1. Cd₂GaTe₂Br₃ in P3m1: r2SCAN density 5.20 g/cm^3, E_compound − E_competing phases 58 meV/atom, cohesive energy E_c 2.44 eV/atom